r2SCAN meta-GGA predicts that tetragonal ordered Hf0.25Zr0.75Rh in P4/mmm has a compression modulus of 178 GPa.

r2SCAN meta-GGA predicts that Zr4SnC2As in P-6m2 has a compression modulus of 150 GPa.

r2SCAN meta-GGA predicts that orthorhombic Y2ScSbO7 in Imma has a compression modulus of 180 GPa.

r2SCAN meta-GGA predicts that fcc Ho has a compression modulus of 41 GPa. Experimentally, Ho (P63/mmc) has a bulk modulus of 39.6 GPa.

r2SCAN meta-GGA predicts that Ba2MgRhO6 in Fm-3m has a compression modulus of 130 GPa.

r2SCAN meta-GGA gives orthorhombic intermetallic SmPdSn in Pnma a compression modulus of 95 GPa.

r2SCAN meta-GGA gives tetragonal intermetallic LaCu2GaAl in I-4m2 a compression modulus of 91 GPa.

r2SCAN meta-GGA gives rhombohedral silver chromium fluoride Ag6CrF12 in R-3 a compression modulus of 67 GPa.

r2SCAN meta-GGA gives tetragonal intermetallic CaIr2In7 in I4/mmm a compression modulus of 77 GPa.

r2SCAN meta-GGA predicts that orthorhombic scandium gold nitride Sc7Au3N2 in Cmmm has a compression modulus of 124 GPa.

r2SCAN meta-GGA predicts that cubic ordered Mg0.125Zn0.875Se in F-43m has a compression modulus of 63 GPa.

r2SCAN meta-GGA gives tetragonal intermetallic ZrFeRh4Zn2 in P4/mmm a compression modulus of 199 GPa.